Within rev-vdW-DF2, a 2D sheet of ordered W0.5Mo0.5Te2 in C2/m (1 layer) is found to have an IP of 5.0 eV.
A 2D sheet of PbFCl-type calcium hydride bromide (1 layer) was studied in GGA-PBE, where its electron affinity (EA) equals 2.8 eV.
The (11-20) surface of Y2C electride in R-3m (8.9 Å film) was studied in SevenNet-l3i5 (machine-learned potential), where its surface energy per unit area equals 1.1 J m-2.
Within GGA-PBEsol, AlVC2 in P6_3mc (remark: without LO-TO splitting) is found to have an ω_max(Γ) of 846 cm⁻¹.
Within DFT-LDA, 2H-tin(IV) sulfide in P-3m1 is found to have a hole effective mass (harmonic mean over directions) of 0.624 m_e.
Within PBE+D3(BJ), the (100) surface plane of Ga2AlAsSb2 in Imm2 (4.3 Å film) is found to have an IP of 4.9 eV.
Within rev-vdW-DF2, a 2D sheet of MoSeTe in P6_3mc (1 layer) (remark: doubtful) is found to have an electron affinity (EA) of 3.6 eV.
Within GGA-PBEsol, the (110) surface plane of Al2MnCu in P4/mmm (8.0 Å film) is found to have a mean density of states in a window of roughly ±0.2 eV centred on EF of 0.576 states/eV per atom, a spin polarization near the Fermi level of -15.07 % and a maximum site-projected spin moment of 3.060 Bohr magnetons.
Within GGA-PBE, neutral O in an interstitial position in ordered Cd0.5Zn0.5Te in P3m1 (36-atom cell, from the pure elements) is found to have a defect formation energy of -0.5 eV.
Within GGA-PBE, a neutral H interstitial in Ba2ScTaO6 in P4/mmm (30-atom cell) is found to have a maximum change in position of a host atom of 0.090 Å.
HfWO4 in P-1 was studied in r2SCAN meta-GGA, where its calculated bandgap energy equals 0.0 eV.
The (010) surface plane of TiW in Cmmm (13.7 Å film) was studied in GGA-PBE, where its mean density of states in a window of roughly ±0.2 eV centred on EF equals 1.495 states/eV per atom.
Within r2SCAN meta-GGA, neutral antisite Sb on the Ga sublattice (site 5 of 5) in InGa5As5Sb in P3m1 (36-atom cell) (remark: doubtful) is found to have a total spin magnetic moment of the cell of 0.222 Bohr magnetons and a maximum site-projected spin moment of 0.030 Bohr magnetons.
Hg4TeSe3 in P-43m was studied in Stillinger-Weber (force field), where its incompressibility equals 49 GPa.
Within PET-OMAD-S (machine-learned potential), Al3Sn in I4/mmm is found to have an E_f of 0.1 eV/atom.
A neutral N interstitial in Ru2CoCuAl8 in P4/mmm (24-atom cell, from the pure elements) was studied in GGA-PBE, where its defect formation energy equals -0.4 eV.